compound	space group	system	theory	remark	result
Ru₂BaSb₂	I4/mmm	neutral V_Ru, ruthenium chemical potential at its upper limit	r2SCAN meta-GGA	-	E_f 0.2 eV
Ni₅Ge₂	P6₃cm	-	r2SCAN meta-GGA	another defect is cheaper	formation energy E_f of the most favorable swap defect between two different elements 1.81 eV
SnAlAgSe₄	I-4	pair: Al Sn	a learned potential, in random cells that it relaxed and DFT didn't	-	E_ord (MLIP energies, cells relaxed with the MLIP and not DFT) 17 meV/atom
CuIr₄B₃(016) surface	Pmmm	-	r2SCAN meta-GGA	-	electron work function 5.4 eV
CdCu₂SiTeS₃	Cm	-	DD-r²SCANH with spin-orbit coupling	-	excess of the smallest direct bandgap over the fundamental bandgap at the DD-r2SCANH level 0.03 eV
Pd₅KAs₃	Cmcm	-	r2SCAN meta-GGA	-	ΔEf -0.5 eV/atom
TiScB₄	P6/mmm	-	r2SCAN meta-GGA	-	shear modulus 240 GPa; elastic modulus (E) 530 GPa
Hf₃LaN₅	Cmcm	-	r²SCANh	-	calculated Eg 1.0 eV